First-principles data

r2SCAN+rVV10 predicts that tantalum cluster (n = 4) on a bare TaC(100) substrate (lowest in energy among the heaped or upright isomers) has a min. d(Ta–Ta), intracluster of 2.61 Å, a min. distance to a surface carbon atom of 2.06 Å, a cluster charge by Bader (QTAIM) partitioning of 1.07 e, a Hirshfeld net spin population N↑ − N↓ of the cluster of 3.5 μ_B and an adhesion energy from a single-point free-cluster reference at the supported geometry (positive if bound) of 9.83 eV.
r2SCAN+rVV10 gives Ta_2 cluster on α-cristobalite SiO₂(101) with 4.9 single silanols per nm² (lowest in energy among the heaped or upright isomers) a min. d(Ta–Ta), intracluster of 2.22 Å, a min. distance to a surface oxygen atom of 2.18 Å, a cluster charge by Bader (QTAIM) partitioning of 0.24 e, a Hirshfeld net spin population N↑ − N↓ of the cluster of 1.8 μ_B and an adhesion energy from a single-point free-cluster reference at the supported geometry (positive if bound) of 1.78 eV.
r2SCAN+rVV10 predicts that a 5-atom Ta cluster on Si(111), with one CH3 on each top Si atom (lowest heaped or upright form) has a min. d(Ta–Ta), intracluster of 2.49 Å, a min. distance to a surface hydrogen atom of 2.26 Å, a cluster charge by Bader (QTAIM) partitioning of 0.35 e, a Hirshfeld net spin population N↑ − N↓ of the cluster of 0.7 μ_B and an adhesion energy from a single-point free-cluster reference at the supported geometry (positive if bound) of 1.21 eV.
r2SCAN+rVV10 gives tantalum cluster (n = 4) on a graphene support (lowest-energy flat-lying configuration) a min. d(Ta–Ta), intracluster of 2.49 Å, a min. distance to a surface carbon atom of 2.20 Å, a cluster charge by Bader (QTAIM) partitioning of 1.94 e, a Hirshfeld net spin population N↑ − N↓ of the cluster of 0.9 μ_B and an adhesion energy from a single-point free-cluster reference at the supported geometry (positive if bound) of 3.50 eV.
r2SCAN+rVV10 predicts that a 4-atom Ta cluster on Al(111) (lowest heaped or upright form) has a min. d(Ta–Ta), intracluster of 2.60 Å, a min. distance to a surface aluminum atom of 2.68 Å, a Hirshfeld net spin population N↑ − N↓ of the cluster of 0.7 μ_B and an adhesion energy from a single-point free-cluster reference at the supported geometry (positive if bound) of 8.17 eV.
r2SCAN+rVV10 predicts that tantalum cluster containing 3 atoms, supported on ruthenium(0001) (lowest-energy flat-lying configuration) has a min. d(Ta–Ta), intracluster of 3.09 Å, a min. distance to a surface ruthenium atom of 2.36 Å, a cluster charge by Bader (QTAIM) partitioning of 2.30 e, a Hirshfeld net spin population N↑ − N↓ of the cluster of 0.0 μ_B and an adhesion energy from a single-point free-cluster reference at the supported geometry (positive if bound) of 18.71 eV.
r2SCAN+rVV10 gives tantalum cluster (n = 2) on a bare TiC(100) substrate (lowest-energy flat-lying configuration) a min. d(Ta–Ta), intracluster of 2.87 Å, a min. distance to a surface carbon atom of 2.03 Å, a cluster charge by Bader (QTAIM) partitioning of 1.74 e, a Hirshfeld net spin population N↑ − N↓ of the cluster of 0.6 μ_B and an adhesion energy from a single-point free-cluster reference at the supported geometry (positive if bound) of 9.65 eV.
DFT-PBEsol predicts that a 5-atom Ta cluster on bare TiN(111), ending in Ti (lowest heaped or upright form) (remark: includes a change of the slab's own moment; the slab's magnetism may be an artefact) has a min. d(Ta–Ta), intracluster of 2.48 Å, a min. distance to a surface titanium atom of 2.66 Å, a cluster charge by Bader (QTAIM) partitioning of -1.67 e, a Hirshfeld net spin population N↑ − N↓ of the cluster of 0.0 μ_B and an adhesion energy from a single-point free-cluster reference at the supported geometry (positive if bound) of 14.46 eV.
r2SCAN+rVV10 predicts that a 5-atom Ta nanocluster on the hydroxylated α-Al₂O₃(0001) surface carrying 15.3 bridging OH per nm² (lowest-energy flat-lying configuration) (remark: the flat form isn't level) has a min. d(Ta–Ta), intracluster of 2.37 Å, a min. distance to a surface oxygen atom of 2.21 Å, a cluster charge by Bader (QTAIM) partitioning of 0.33 e, a Hirshfeld net spin population N↑ − N↓ of the cluster of 0.9 μ_B and an adhesion energy from a single-point free-cluster reference at the supported geometry (positive if bound) of 3.33 eV.
r2SCAN+rVV10 gives Ta4 on S-deficient monolayer MoS₂ (freestanding, one S vacancy per 16 top S sites) (lowest-energy flat-lying configuration) (remark: the flat form isn't level) a min. d(Ta–Ta), intracluster of 2.56 Å, a min. distance to a surface sulfur atom of 2.33 Å, a cluster charge by Bader (QTAIM) partitioning of 2.55 e, a Hirshfeld net spin population N↑ − N↓ of the cluster of 1.2 μ_B and an adhesion energy from a single-point free-cluster reference at the supported geometry (positive if bound) of 10.20 eV.
DFT-PBEsol gives a 6-atom tantalum cluster supported on bare β-Mo₂N(001) (lowest-energy flat-lying configuration) a min. d(Ta–Ta), intracluster of 2.61 Å, a min. distance to a surface nitrogen atom of 1.99 Å, a cluster charge by Bader (QTAIM) partitioning of 1.80 e, a Hirshfeld net spin population N↑ − N↓ of the cluster of 0.0 μ_B and an adhesion energy from a single-point free-cluster reference at the supported geometry (positive if bound) of 23.24 eV.
r2SCAN+rVV10 gives a 2-atom Ta cluster on bare NiSi(010), in the setting Pnma, whose b is the shortest axis (most stable structure found, including reactions with the surface) (remark: may include a change of the surface itself; it reacts with the surface, and a lower structure may well be missing; the thin slab distorts; the surface is metastable, as it has a lower form) a min. d(Ta–Ta), intracluster of 2.85 Å, a min. distance to a surface nickel atom of 2.48 Å, a cluster charge by Bader (QTAIM) partitioning of 1.92 e, a Hirshfeld net spin population N↑ − N↓ of the cluster of 0.0 μ_B and an adhesion energy from a single-point free-cluster reference at the supported geometry (positive if bound) of 13.49 eV.